{"formula": "Cu6Be2Si3", "sg": "Ibam", "xc": "r2SCAN", "root mean square Fermi velocity [10⁵ m/s]": 5.91, "plasma energy along the a direction [eV]": 4.30, "b-axis plasma frequency [eV]": 3.78, "plasma frequency ωp along c [eV]": 4.98}